Computed values

1. elementary step RhCl(PF₃)₂* + H* ⟶ Rh(PF₃)₂* + HCl* on H-precovered Rh(111) at 12.7 H per nm², 1.57 nm² cell: rev-vdW-DF2 (remark: this method missed its lab check on clean surfaces' barriers; the clean surface's cell may differ in width; the clean surface's value is doubtful) energy of the transition state less that on the clean surface, both relative to the gas 0.21 eV
2. reaction Ru(PhEt)(chd)* → Ru(cyclo[CH2CHCHCHCHCH])(PhEt)* + H* on Ru(0001) precovered with 0.6 PhEt per nm², 1.59 nm² cell, PhEt: ethylbenzene, chd: 1,3-cyclohexadiene: RPBE//rev-vdW-DF2 energy of the transition state less that on the clean surface, both relative to the gas 0.44 eV
3. formation of 2 H* from surface-bound H₂ on the (110) facet of Mo with CO already adsorbed at an areal density of 12.5 nm⁻², 1.12 nm² cell: rev-vdW-DF2 (remark: this method missed its lab check on clean surfaces' barriers; it binds differently on the clean surface) energy of the transition state less that on the clean surface, both relative to the gas 1.08 eV
4. the reaction H2* → 2 H* on Ir(111) precovered with 16.5 Si per nm², 1.03 nm² cell: RPBE//rev-vdW-DF2 (remark: the layer has a lower arrangement that the search missed; the layer is metastable; the clean surface's value is doubtful; it binds differently on the clean surface) energy of the transition state less that on the clean surface, both relative to the gas 0.58 eV
5. reaction Al(Me-amd)* → Al* + Me-amd* on Al-terminated θ-CuAl2(001) precovered with 10.9 Al per nm², 1.46 nm² cell, Me-amd: N,N'-dimethylacetamidinate: rev-vdW-DF2 (remark: this method missed its lab check on clean surfaces' barriers; the saddle has no imaginary mode on a rigid slab; the surface itself rearranges) energy of the transition state less that on the clean surface, both relative to the gas -0.04 eV